DFT results

When P2S3 (Pmn21) is calculated with r2SCAN+rVV10, the in-plane effective electron mass m*_e,∥ is 1.2 mₑ, the DOS effective mass m_d* of the conduction band is 2.4 mₑ, the N_C (300 K) is 9.2e+19 cm⁻³, the energy distance from the lowest conduction band to the next is 0.19 eV, the effective mass (holes) is 2.3 mₑ and the hole eff. mass (in-plane) is 3.0 mₑ.
We ran r2SCAN+rVV10 on Cs2FeTe3 (Cmcm) and found that its Fermi-level density of states g(E_F) in the presence of SOC is 0.16 per eV per atom.
When AuInTe3Zr (P21/m) is calculated with r2SCAN+rVV10 shifted to the HSE06 gap, the calculated absorption onset relative to the band gap is 0.18 eV, the direct absorption edge (α = 10 μm⁻¹) is 1.33 eV, the direct contribution to the absorption coefficient at 589 nm is 40 per μm and the ideal solar cell efficiency for a 0.5 μm thick absorber with direct absorption only is 2.8 %.
When ZrTiNb4 (P2/m) is calculated with r2SCAN meta-GGA, the average Bader volume of Zr is 16.9 Å3, the average Bader volume of Ti is 13.2 Å3 and the average Bader volume of Nb is 20.5 Å3.
When AgCl6K2V (I4/m) is calculated with r2SCAN+U+rVV10, the calculated VBM–CBM gap is 1.53 eV.
We ran r2SCAN meta-GGA on ordered YAs0.5P0.5 (R-3m) and found that its imaginary dielectric function ε_2 (interband only) at 0.5 eV is 0.63, its imaginary dielectric function ε_2 (interband only) at 0.75 eV is 0.45, its imaginary dielectric function ε_2 (interband only) at 1 eV is 6.6, its imaginary dielectric function ε_2 (interband only) at 1.25 eV is 10, its imaginary dielectric function ε_2 (interband only) at 1.5 eV is 12 and its imaginary dielectric function ε_2 (interband only) at 2 eV is 10.
When Ti6CoTe2 (P-62m) is calculated with r2SCAN meta-GGA, the wavelength of the reflectance dip is 540 nm and the R at the reflectance dip is 48 %.
We ran r2SCAN+rVV10 on Ag2Se6UY2 (P-1) and found that its number of electrons in occupied 4d states per Ag atom is 9.8, its occupied Ag 4d band centre relative to the VBM is -3.85 eV, its number of electrons in occupied 4d states per Y atom is 1.8, its number of electrons in occupied 6d states per U atom is 2.4, its number of electrons in occupied 5f states per U atom is 2.9 and its occupied U 5f band centre relative to the VBM is -0.63 eV.
When Br7Pu3Se (P3m1) is calculated with r2SCAN+rVV10 shifted to the HSE06 gap, the long-wavelength index of refraction is 1.92, the clamped-ion dielectric permittivity ε(∞) is 3.70, the refractive index at 589 nm is 1.99, the double refraction at long wavelengths is 0.142, the Δn at 589 nm is 0.183 and the reciprocal dispersive power is 16.
We ran r2SCAN meta-GGA on PdVZr2 (P4/mmm) and found that its net magnetic moment μ is 0.00 Bohr magnetons per atom.
When Ba6BrGa2I3 (C2/m) is calculated with r2SCAN+rVV10, the calculated energy gap including spin-orbit interaction is 0.00 eV.
We ran r2SCAN meta-GGA on Ca6GaZn2 (Immm) and found that its Drude plasma energy ħΩ_p is 2.41 eV, its rms band velocity at the Fermi level is 3.53 ×10⁵ m/s, its figure of merit ρ_0λ is 32.9 ×10⁻¹⁶ Ω m², its minimum unscreened plasma frequency is 2.20 eV, its maximum plasma energy ħω_p is 2.67 eV and its electrical resistivity times electron mean free path (ρ·λ) for transport along the best axis is 27.0 ×10⁻¹⁶ Ω m².